First-principles data

Crystal & Symmetry & Case & Functional & Result \\
\hline
rhombohedral S3 Sc4 & R$\bar{3}$m, rhombohedral & - & r²SCAN & rigidity modulus 51 GPa; elastic modulus (E) 129 GPa \\
Ca4Al2Si2O11 & R-3c & - & r²SCAN & bulk elastic modulus 158 GPa \\
monoclinic Ca2 P2 Se6 & P2$_{1}$/c, monoclinic & temperature: 300, bands: hse06, carriers: electrons, doping: 19 & phonons at Γ and the response to a field (r²SCAN) & ε$_{s}$ (AMSET input) 11.3; effective energy of the polar optical phonons 22 meV \\
trigonal Bi4 Ca1 Mg5 & P$\bar{3}$m1, trigonal & - & Boltzmann equation in r²SCAN+rVV10 & r2SCAN BTE coherent share of κ$_{lat}$ at 300 K 8.34 %; ratio of the largest to the smallest principal lattice thermal conductivity at 300 K in r2SCAN with van der Waals interactions 1.13; mean fractional phonon linewidth ⟨Γ/ω⟩ at T = 300 K from vdW-corrected r²SCAN 4.6 % \\